1. Cd3ZnS2Te2 (space group No. 156), (11-20) face, thickness t = 8.5 Å: GGA-PBEsol calculated band gap 1.6 eV
2. Zr5Ti3N8 (space group No. 35), neutral vacancy on the N sublattice (V_N) (site 2 of 4), 32-atom supercell, referenced to the pure elements: GGA-PBEsol defect formation energy 3.0 eV
3. ScSe (space group No. 187), (11-20) face, thickness t = 12.6 Å: rMS-RPBEl (remark: doubtful: it includes the strain energy of another functional's geometry) surface energy 0.7 J/m2
4. YPt3Ga4 (space group No. 123): r²SCAN density of states within about 0.4 eV of the Fermi level 0.438 states/eV per atom
5. Sr3Ag2 (space group R-3): HISS density of states within about 0.4 eV of the Fermi level 0.618 states/eV per atom
6. In8P3As4Sb (space group No. 160), neutral vacancy on the P sublattice (V_P) (site 1 of 3), supercell of 48 atoms: r²SCAN mean outward shift of the defect site's first shell of neighbours -0.172 Å, largest shift of a host atom 0.668 Å
7. Cs3Ag3AsP (space group No. 160): r²SCAN hole mass (harmonic mean over directions) 1.073 m_e, shear modulus (Hill average) 7.93 GPa, Young's modulus (Hill average) 21.25 GPa, energy of mixing from Cs3Ag3P2 and Cs3Ag3As2 in the R-3m structure 0.564 meV/atom, Poisson's ratio (Hill average) 0.340, longitudinal speed of sound in a polycrystal 2.492 km/s
8. Mn2CoNi3Au2N (space group No. 42): OFR2 density of states within about 0.4 eV of the Fermi level 0.667 states/eV per atom, spin polarisation near the Fermi level -18.84 %, largest spin moment on one atom 3.398 μB
9. La2Pd5Si2 (space group No. 123), neutral Pd-on-La antisite (Pd_La) (12-fold site), 36-atom supercell, referenced to the pure elements: BEEF-vdW (remark: doubtful: it includes the strain energy of another functional's geometry) defect formation energy 2.3 eV
10. KNaGdTaO5 (space group No. 129): EV93 largest spin moment on one atom 6.748 μB
11. CsKO8BrCl (space group R3m): r²SCAN shear modulus (Hill average) 7.24 GPa, Young's modulus (Hill average) 19.12 GPa, energy of mixing from CsKO8Cl2 and CsKO8Br2 in the R-3m structure 1.159 meV/atom, Poisson's ratio (Hill average) 0.321, longitudinal speed of sound in a polycrystal 2.906 km/s, transverse speed of sound in a polycrystal 1.493 km/s
12. MgZnGa6 (space group No. 123), neutral interstitial H (H_i), 32-atom supercell, referenced to the pure elements: GGA-PBEsol defect formation energy 0.6 eV